compound	space group	system	method	remark	result
ordered Cd0.2Hg0.6Zn0.2Se	Imm2, #44	at 2 GPa	r²SCAN0	-	computed minimum vertical band gap 1.413 eV
InGa3AsBi3	Amm2, #38	-	DFT-PBEsol	-	Voigt–Reuss–Hill shear modulus 18.88 GPa; E_Hill 49.59 GPa; Voigt-Reuss-Hill Poisson ratio ν_VRH 0.314; aggregate compressional wave velocity V_P 3.169 km s⁻¹; transverse acoustic velocity v_T in polycrystalline form 1.652 km s⁻¹; Debye characteristic temperature from elastic data 175.6 K
ordered In0.5Al0.25Ga0.25Se	I-42m, #121	-	DFT-r2SCAN	-	density ρ 5.177 g/cc; average nearest-neighbour interatomic distance 2.556 Å; cell length a 8.243 Å; c-axis lattice parameter 6.063 Å; mean separation ⟨d⟩ between gallium and its 4 closest neighbors 2.413 Å; mean separation ⟨d⟩ between aluminum and its 4 closest neighbors 2.394 Å
MgGeSb2O8	C2/m, #12	-	DFT-r2SCAN	-	frequency of the lowest Γ-point optical mode (negative values denote imaginary frequencies) 108.6 cm⁻¹; mean electronic dielectric constant ε_∞ 3.793; directionally averaged long-wavelength refractive index 1.948
BaMgSe2	Cmcm, #63	-	PET-OMat-S (machine-learned potential)	without LO-TO splitting	highest optical phonon frequency at Γ 304 cm⁻¹
NaTlSe2	P-6m2	-	DFT-r2SCAN	-	E_form -0.66 eV atom⁻¹
Sr2TiPtO6	I4/m, #87	-	DFT-PBEsol	doubtful	electron effective mass 0.40 m₀
Pt3Pd2	P-3m1, #164	-	DFT-HSE06	-	density of states N(E) averaged over approximately E_F ± 0.2 eV 1.180 states/eV per atom; Voigt–Reuss–Hill shear modulus 39.43 GPa; E_Hill 112.0 GPa; elastic tensor component C11 357.8 GPa; elastic tensor component C12 215.3 GPa; elastic tensor component C13 168.9 GPa